According to HSE06 hybrid DFT, a (010)-oriented Al2Ga3N2Sb3 surface [Cm] (5.7 Å thin film) (remark: doubtful: it includes the strain energy of another functional's geometry) has a surface energy per unit area of 0.24 J/m2.
When Cu0.2Au0.8 (alloy) is measured, the mean surface energy is 1.14 J/m² (1123 K). According to PET-MAD-S 1.6 (machine-learned potential), the (001) surface of Au4Cu [I4/mmm] (9.7 Å film) has a surface energy per unit area of 1.05 J/m2.